Simulation summary

PdPr6La (P-6m2)
functional: r2SCAN
remark: 4f moments left out; the magnetic order is undecided
maximum atomic magnetic moment μ_max: 0.39 μB
magnetization: 0.00 T
abs((N_↑ − N_↓)/(N_↑ + N_↓)) at E_F: 0.00 %
energy advantage of parallel spin alignment over the best alternative arrangement: -1 meV per magnetic atom